DFT results

We ran HSE06 hybrid DFT on a carbon dangling bond back-bonded to three silicon atoms near the interface of SiO2 with the (1-100) face of 4H-SiC (1.4 Å deep in the 4H-SiC, measured from interface 2) (remark: one site in one model; shallow levels aren't counted) and found that its stable charge state at the VBM of 4H-SiC is 0.00 e and its stable charge state at the CBM of 4H-SiC is -1 e.